Compound	Space group	Case	Method	Remark	Result
Si	-	point defect Si_i, spin-polarized, total moment 1 μB at charge state +1 and 0 μB at charge state 0, not the lowest-energy structure but a metastable one at charge state 0	HSE06 + one-dimensional multiphonon theory	one charge is never the lowest (negative U); one vibration describes it poorly; from an extrapolated curve; near or past the s-wave limit, so it only shows fast capture; such values missed their lab check badly, and real capture can be far faster	direct MPE electron capture cross section at 450 K (initial charge +1) 4.4e-14 cm²
hydroxylated α-Al2O3(0001), with 15.3 bridging OH per nm²	-	C atom (in a molecule with no bond to the surface; bonded to H and 2 C) of intact adsorbed 2,2,6,6-tetramethyl-3,5-heptanedione (enol), coverage 0.73 per nm²	r2SCAN+rVV10	-	C-H bond distance 1.08 Å; min. C-C bond distance 1.37 Å; longest C–C bond length 1.43 Å; vertical offset Δz from the highest non-H atom of the pre-adsorption surface 3.8 Å
CaF2(111) facet	-	reaction Ca* + 2 F* + Si(CH3)3(OCH3)(g) → Ca vacancy + CaF(OCH3)(g) + SiF(CH3)3(g) at a top Ca atom (originally bonded to 7 F), 1.52 nm² surface cell	RPBE//r2SCAN+rVV10	r2SCAN+rVV10 missed its lab check on which materials etch	overall reaction energy per atom removed 4.82 eV
Ge on Si's site near the interface of HfO2/SiO2 on Si(001)	-	1.2 Å into the amorphous SiO2 from interface 2, the first interface of SiO2 with HfO2, at a site bonded to 4 O, Fermi level at the VBM of Si, against Ge and Si	HSE06	one site in one model; not checked against measurements	E^f (q = 0) 3.67 eV
near-interface V_O plus H for SiO2 on Si(001) (interface model 3)	-	z = 0.3 Å into Si, with z = 0 at interface 1	HSE06	one site in one model; a metastable level; this method missed its lab check	ε(+1/0) − E_VBM, Si 0.82 eV; ε(0/-1) − E_VBM, Si 0.72 eV
the reaction Si2H6* → SiH3SiH2* + H* on Si-terminated NiSi2(111) precovered with 15.6 Si per nm²	-	1.15 nm² cell	harmonic transition-state theory on rev-vdW-DF2	this method missed its lab check on clean surfaces' barriers	log10(k1/s⁻¹), forward step, T = 200 °C 5.5; log10(k1/s⁻¹), forward step, T = 300 °C 6.6; log10(k1/s⁻¹), forward step, T = 400 °C 7.5; log10 of the fraction of gas-phase collisions with the surface that lead to reaction at 300 °C -5.9
a free-standing (111) film of 5 cation layers cut from monoclinic (P21/c) Hf0.5Zr0.5O2	-	Hf and Zr in alternate planes, with 1 × (3 O replaced by 2 N) on each face per 49 Å² cell	r2SCAN+rVV10	not checked against measurements	surface stress fxx (x along the 7.29 Å cell edge, tensile > 0) 5.85 N/m; surface stress perpendicular to the 7.29 Å cell edge (tensile positive) 1.35 N/m; absolute in-plane shear surface stress parallel to the 7.29 Å cell edge 0.26 N/m
AlN	-	(S_N + S_N) complex, energetically preferred configuration in each charge state	HSE06	the pair may not be bound; its two charges lie on unlike sites or axes; not checked against measurements	(0/+1) donor level above the valence band 5.03 eV; pressure coefficient of ε(+1/0) − EV 10 meV/GPa; pressure coefficient of EC − ε(+1/0) 34 meV/GPa
amorphous Ga-Zn-O with Ga:Zn = 5:1	-	H atom (neighbours Ga at 1.74 Å (which has 4 O), Ga at 1.74 Å (4 O); nearest O at 2.39 and 2.39 Å) at an O vacancy holding two H (charge 0; as two H on metals; the missing O was bonded to 3 Ga; nearest metals Ga at 1.7 Å, Ga at 1.9 Å, Ga at 2.1 Å, Zn at 2.9 Å and Ga at 3.0 Å)	LAK on r2SCAN geometries	such values missed their lab check, which had only other elements; a learned potential made the glass	²H quadrupole coupling constant C_Q 0.076 MHz; EFG asymmetry parameter η 0.06
Cl loss from SiCl4* to give SiCl3* and Cl* on the Si-terminated (112) facet of tetragonal-phase WSi2 already carrying 6.4 Br adatoms per nm²	-	surface cell area 1.24 nm²	harmonic transition-state theory on optB88-vdW//rev-vdW-DF2	the same calculation in rev-vdW-DF2 missed its lab check on clean surfaces' barriers; the surface itself rearranges; the layer rearranges into a lower form than its reference; the layer has a lower arrangement that the search missed; counts from the reactant's rearranged layer; the top may be too high, as its layer is in a higher form than the reactant's; may be too fast, as any rise to the separated fragments isn't counted	log10(k1/s⁻¹), forward step, T = 200 °C -7.5; log10(k1/s⁻¹), forward step, T = 300 °C -4.2; log10(k1/s⁻¹), forward step, T = 400 °C -1.8
beta-Si3N4	P63/m	Ge on Si's site next to P on Si's site, net spin 1 μB at charge 0 and 0 μB at charge -1, in a metastable form at charge 0	HSE06	one charge is never the lowest (negative U); it has rearranged away from the named sites; one vibration describes it poorly; such values missed their lab check	SHR in charge state 0, from the geometry of charge state -1 28; effective harmonic phonon energy of the q = 0 potential energy curve in the 0/-1 configuration coordinate diagram 66 meV; SHR in charge state -1, from the geometry of charge state 0 64; effective harmonic phonon energy of the q = -1 potential energy curve in the 0/-1 configuration coordinate diagram 44 meV
reaction MoCp2* → Mo(cyclo[CCHCHCHCH])(Cp)* + H* on Si-terminated hexagonal MoSi2(10-11)	-	-	optB88-vdW//rev-vdW-DF2	this method puts whole depositions too far uphill; the surface itself rearranges	surface reaction energy ΔE, each adsorbate in its own cell -0.28 eV